compound; case; method; remark; result
interstitial H near the interface of amorphous SiO2 on amorphous InGaZnO4 (model 2); 1.5 Å into the amorphous SiO2 from interface 1, bonded to 1 O at charge +1, bonded to 1 O at charge -1; r²SCAN; "one site in one model; one charge is only metastable; the H stays a proton, with its electrons on the stack's own atoms; its depth differs with its charge; the same calculation in HSE06 missed its lab check"; ε(+1/0) − E_VBM, a-InGaZnO4 3.16 eV
interstitial H near the interface of amorphous Al2O3 on amorphous InGaZnO4; 2.2 Å into the amorphous InGaZnO4 from interface 2, bonded to 1 O at charge +1, bonded to 1 In at charge -1; TASK; "one site in one model; one charge is only metastable; the glass itself may hold the carrier; the same calculation in HSE06 missed its lab check"; ε(+1/-1) − E_VBM, a-InGaZnO4 2.52 eV